{"formula": "3C-SiC", "case": "point defect N_i, total magnetic moment 0 μB for q = +1 and 1 μB for q = 0", "xc": "r2SCAN + one-dimensional multiphonon theory with HSE06 coupling", "remark": "the spin is unsure; a lower electronic state was found; other routes probably dominate; such values missed their lab check badly, and real capture can be far faster", "direct multiphonon capture cross-section at 300 K (electron capture at charge +1) [cm²]": 2.1e-21}